Calculated properties

ScAgTiSeS3 (space group C2/m, No. 12) by r²SCAN → energy of formation -1.4 eV/atom
Ba2Sr4Te5S (space group P-1, No. 2) by GAM → volume 40 Å³/atom
PtSe2 (space group R-3m, No. 166), 2D form, N = 2 layers by rVV10 → electron affinity 4.8 eV
Na3Tl2Br5 (space group C2/m), (100) surface, 18.9 Å film by HSE03+SOC → calculated smallest direct gap 3.654 eV